freestanding Hf₀.₅Zr₀.₅O₂ membrane with (112) faces and 8 cation layers, derived from the tetragonal P42/nmc polymorph, orientation referred to a 3.6 Å × 3.6 Å × 5.2 Å cell, cation planes alternately Hf and Zr, 1 surface O per 37 Å² on each face replaced with 2 Cl apiece; one-shot HSE06 on r2SCAN+rVV10 orbitals and geometries (remark: this method missed its lab check; it may have no barrier to the lower form; only metastable; the k-mesh can miss a band edge); ionisation energy from the bulk band edge (face with the higher vacuum level) 10.02 eV; ionisation energy I from bulk Ev at the face with lower E_vac 9.91 eV